formula, symmetry, functional, remark, hole eff. mass (directional harmonic avg.) [mₑ]
BiNa2SbO6, R3, r2SCAN, doubtful, 6.036